* RhPdIn2 (Fm-3m, #225), (211) surface: r²SCAN+rVV10 work function 4.48 eV
* Ru2NbSn (I4/mmm), (213) surface: r²SCAN work function 3.96 eV
* Sc6HfZr2N6 (P-31m), (2-1-12) surface: r²SCAN+rVV10 work function 2.72 eV
* NbNi2Si2 (I4/mmm, #139), (112) surface, spin polarization neglected: r²SCAN work function 4.84 eV
* Fe4Pt3Au (I4/mmm, #139), (112) surface: r²SCAN work function 4.79 eV
* Fe4Co (I4/mmm, #139), (215) surface: r²SCAN work function 4.13 eV
* Ti9O2N4 (P-3c1, #165), (11-26) surface: r²SCAN work function 3.06 eV
* CaPtGa2 (Cmcm, #63), (170) surface: r²SCAN work function 3.20 eV
* Ta3Ir12Ge2 (C222, #21), (010) surface: r²SCAN work function 4.66 eV
* TiTaIr2 (P4/mmm, #123), (311) surface: r²SCAN work function 4.20 eV
* Zr12ZnAl3 (Im-3m), (111) surface: r²SCAN work function 4.07 eV
* Zr3Al (I4/mmm), (100) surface: r²SCAN work function 3.76 eV